Within rev-vdW-DF2, CH3C(C)C(CH)CH3 on Al/Ru-terminated RuAl(110) is found to have a minimum adsorbate–surface C–Ru distance of 2.01 Å, a minimum adsorbate–surface C–Al distance of 2.10 Å, a minimum adsorbate–surface H–Ru distance of 1.92 Å, a max. C-C bond length (adsorbate) of 1.50 Å and a length of the C–H bond in the adsorbed state of 1.18 Å.